Simulation summary

- Sc5CoPt2In2 (space group P4/mbm, no. 127): r2SCAN meta-GGA ΔEf -0.73 eV/atom
- Pd5InBi (space group P4/mmm, no. 123): r2SCAN meta-GGA ΔEf -0.39 eV/atom
- Y5Cu2Ag (space group I4/mcm, no. 140): r2SCAN meta-GGA ΔEf -0.16 eV/atom
- Ca4Pd3 (space group C2/c, no. 15): r2SCAN meta-GGA ΔEf -0.63 eV/atom
- Tl5I3Br2 (space group C2/m): r²SCAN+rVV10 ΔEf -0.79 eV/atom
- VCu2 (space group P6/mmm, no. 191): r2SCAN meta-GGA ΔEf 0.05 eV/atom
- YbMn4Cm3O12 (space group Pm, no. 6): r²SCAN+U ΔEf -2.87 eV/atom
- Cr3Fe3GeAs2 (space group P-62m, no. 189): r2SCAN meta-GGA ΔEf -0.10 eV/atom